bare W(110), surface W atom (bonded to 10 W, and to F and W of the adsorbate; level with the adsorbate-free surface's top heavy atom; one of 2 alike) beside the adsorbed product of the step WF6 → WF5* + F*, coverage 0.88 per nm² by r2SCAN ΔSCF on r2SCAN+rVV10 geometries (remark: its lab check passed, but had no case like this; the product may have lower forms) -> Fermi-referenced W 4f7/2 XPS binding energy calibrated to a single measured peak 31.28 eV, W 4f7/2 core-level shift with respect to the substrate line -0.11 eV, ΔBE_initial(W 4f7/2) vs. substrate peak -0.02 eV, final-state contribution to the W 4f7/2 core-level shift relative to the substrate peak -0.09 eV